Computed values

Within optB88-vdW//rev-vdW-DF2, the reaction Rh(Cp)* → Rh(cyclo[CCHCHCHCH])* + H* on Si-terminated MnP-type RhSi(011) (axes b < a < c) precovered with 15.2 Si per nm² (1.58 nm² cell) (remark: this method puts whole depositions too far uphill; the surface itself rearranges; an adsorbed state may be short-lived) is found to have a ΔEr (each adsorbed species calculated separately) of -0.58 eV.
Within RPBE, Cu Σ5 (001) twist GB (fcc) with Sb (one impurity atom per 0.64 nm²) (remark: the same calculation in r2SCAN missed its lab check) is found to have a ΔE_seg for the most stable segregation site, bulk Cu substitutional reference (negative = attractive) of -0.58 eV.
A surface Cu atom (bonded to 2 O; 0.7 Å below the adsorbate-free surface's top heavy atom) beside reacted GaMe3 (split into C2H6Ga (on O) and CH3O (with O from the slab, with no bond to the surface)) on bare Cu2O(111) (coverage 0.81 per nm²) was studied in r2SCAN ΔSCF on r2SCAN+rVV10 geometries (remark: its lab check passed, but had no case like this; another termination may be more stable; the surface is metastable, as it has a lower form; includes a rearrangement of the slab; other products may be lower; less sure for a transition metal in a compound), where its ΔBE(Cu 2p3/2) vs. the substrate peak equals 0.23 eV, its initial-state Cu 2p3/2 chemical shift referenced to the substrate signal equals 0.15 eV and its final-state relaxation term in BE(Cu 2p3/2) − BE(substrate Cu 2p3/2) equals 0.08 eV.
The etch step *AlF2 + HF(g) → *AlF2-F + H (on 1 O), where F is shared with Al (HF splitting its H-F bond; once the site has reacted with 2 HF) on pristine (1-102) facet of α-Al2O3 (simulation box with 1.22 nm² in-plane area) was studied in HSE06-D3(BJ)//r2SCAN+rVV10, where its calculated Eg of the thin slab before reaction, surface states included equals 5.66 eV, its HOMO level of the slab before the etch step (E_vac = 0) equals -7.50 eV, its position of the slab's lowest empty level prior to reaction, with the vacuum level set to zero equals -1.84 eV and its calculated band gap of the thin slab with adsorbed products, including surface states equals 5.79 eV.
substitutional Ir at the Zr site 1.1 Å below the Si-terminated ZrSi2(021) surface (cell axes ordered c < a < b) was studied in RPBE on rescaled rev-vdW-DF2 geometries (remark: the same calculation in rev-vdW-DF2 missed its lab check on pure metals), where its substitution energy E_sub (Ir on the Zr site, elemental solid reference states) equals 1.04 eV and its solute segregation energy (zero at the corresponding site 4.6 Å deep, negative where this site is more stable) equals -1.59 eV.
The reaction N-SiCl3* + NH2 → N-SiCl2(NH2)* + Cl (ligand's substitution by a radical; following N-H* + SiCl4 → N-SiCl3* + HCl; the grafted Si is bonded to one NH of the surface) on β-Si3N4(0001) terminated with 6.0 NH2 and 6.0 NH groups per nm² (slab model with a 1.50 nm² lateral cell) was studied in transition-state theory on HSE06-D3(BJ)//r2SCAN+rVV10 with a CCSD(T) cluster correction (remark: not checked against measurements; its electronic state is in doubt; the products lie above the transition state), where its lg(r/s⁻¹) per free surface site, gas → TS, 1 Torr, 100 °C equals -1.0, its lg(r/s⁻¹) per free surface site, gas → TS, 1 Torr, 200 °C equals -0.4, its lg(r/s⁻¹) per free surface site, gas → TS, 1 Torr, 300 °C equals 0.1, its lg(r/s⁻¹) per free surface site, gas → TS, 1 Torr, 400 °C equals 0.4, its log10 of the rate coefficient in s⁻¹ for crossing the barrier from the path's starting point at 100 °C equals 5.2 and its log10 of the rate coefficient in s⁻¹ for crossing the barrier from the path's starting point at 200 °C equals 6.5.
Within HSE06 on r2SCAN geometries, an O atom (bonded to 1 Ga and 3 Zn; 3.78 Å from the defect) at interstitial H (charge +1; as a hydroxyl; nearest metals Zn at 2.4 Å, Zn at 2.6 Å, Zn at 3.1 Å, Ga at 3.1 Å and Zn at 3.1 Å) in amorphous Ga-Zn oxide (Ga:Zn = 1:5) (remark: such values missed their lab check; a learned potential made the glass) is found to have a ¹⁷O C_Q of -3.39 MHz.
Within rev-vdW-DF2 on r2SCAN+rVV10 geometries, one Cs atom on free-standing pristine monolayer InSe (remark: not checked against measurements) is found to have a ΔE‡ for passage through the sheet, relative to the landing site of 3.00 eV.